First-principles data

According to DFT-LDA, the Ca-Pd-Au compound Ca₈Pd₃Au [P422, tetragonal] has a ΔEf of -0.56 eV atom⁻¹.
According to HSE06+BSE, β-Be₃N₂ (+2.4% (0001) biaxial strain) has a binding energy of the lowest zero-momentum exciton of 0.322 eV, a photon energy of the first optically allowed exciton resonance of 5.587 eV and a 589 nm refractive index with excitonic contributions included of 2.234.
At the PET-MAD-S 1.6 (machine-learned potential) level, the molybdenum vanadium boride MoVB₄ [P6/mmm, hexagonal] shows a cell volume per atom of 8.2 Å3/atom.
According to DFT-LDA, In₃Al₃P₅Bi [P3m1, trigonal] has a ΔEf of -0.27 eV atom⁻¹.
At the DFT-LDA level, the niobium fluoride NbF₄ [I4/mmm, tetragonal] shows a calculated band-gap energy of 0.00 eV.
At the DFT (PBEsol) level, the lithium zinc arsenide Li₄ZnAs₂ [R-3m, rhombohedral] shows a me* of 0.46 m_0.
At the r²SCAN+SOC level, In₂AsBi [I-42d, tetragonal] shows a cell volume per atom of 33.2 Å3/atom.
At the r²SCAN+rVV10 level, SnCdSSe [P-6m2, hexagonal] shows a cell volume per atom of 23.7 Å3/atom.
At the DFT (PBEsol) level, AlSiCN [P3m1, trigonal] (+2.4% biaxial (0001) strain at constant perpendicular cell length) shows a frequency of the lowest Γ-point optical mode (negative values denote imaginary frequencies) of 245.0 cm⁻¹, a mean clamped-ion dielectric constant of 5.947, a static refractive index n(0) averaged over directions of 2.439 and an extraordinary minus ordinary refractive index of -0.016.
According to rVV10, the yttrium gallium telluride YGaTe₃ [Cmc2₁, orthorhombic] has a frequency of the lowest Γ-point optical mode (negative values denote imaginary frequencies) of 25.43 cm⁻¹.
According to vdW-DF, PbGe₃O₈ [Cmmm, orthorhombic] (remark: doubtful: the gap is so narrow that the bands may be inverted) has a me* of 0.14 m_0.
According to r2SCAN meta-GGA, Hf₂N₂Se [P-3m1, trigonal] has a ΔEf of -1.96 eV atom⁻¹.
According to r²SCAN+rVV10, the Ru-Al compound RuAl [P2/m, monoclinic] has an electronic density of states near the Fermi level (within about 0.4 eV) of 0.740 states/eV per atom.
At the EAM (force field) level, the W-Cu-Al compound W₄CuAl₃ [P3m1, trigonal] (remark: without LO-TO splitting) shows a highest-frequency Γ mode without LO–TO splitting of 261 cm⁻¹.
According to DFT (PBEsol), the indium gallium aluminum phosphide In₂Ga₃AlP₆ [P3m1, trigonal] has a hole eff. mass (directional harmonic avg.) of 0.274 m_0, a modulus of rigidity (Hill average) of 41.94 GPa, a Young's modulus E in the Hill approximation of 106.5 GPa, an elastic modulus C11 of 136.2 GPa and an elastic modulus C12 of 51.35 GPa.
At the r2SCAN meta-GGA level, the iridium boride IrB₃ [P-6m2, hexagonal] shows an a of 2.917 angstrom, a c of 4.614 angstrom, a density of 10.97 g/cm^3 and a mean nearest-neighbour (NN) spacing of 1.825 angstrom.